Simulation summary

| crystal | symmetry | functional | result |
|---|---|---|---|
| TiTaN$_{3}$ | #63 | PBEsol | bulk modulus B 284 GPa |
| MgZnO2 | P4/nmm | r²SCAN | energy separation to the next conduction band at the CBM 2.73 eV; smallest energy separation to the next band among states near the valence band maximum 0.00 eV; hole effective mass in the lightest direction 0.59 m_e; depth of the highest opposite-spin valence state below the valence band maximum 0.00 eV; splitting between the top two valence bands at the VBM 0.05 eV |
| Cs$_{2}$MgAuAs | #194 | r²SCAN | formation enthalpy -0.52 eV/atom |
| Ge(CN$_{2}$)$_{2}$ | #118 | r²SCAN | average volume per atom 16.4 Å^3/atom |
| ordered Mg$_{0.5}$Hg$_{0.5}$Se$_{0.5}$S$_{0.5}$ | #160 | r²SCAN | formation enthalpy -0.89 eV/atom |
| NaLi$_{2}$Ti$_{4}$Nb$_{4}$Ga$_{9}$ | #129 | r²SCAN+rVV10 | average volume per atom 17.2 Å^3/atom |
| NaMgSnPS | #186 | r²SCAN+rVV10 | formation enthalpy -0.87 eV/atom |
| LaThSiO$_{4}$N | #14 | r²SCAN | average volume per atom 14.5 Å^3/atom |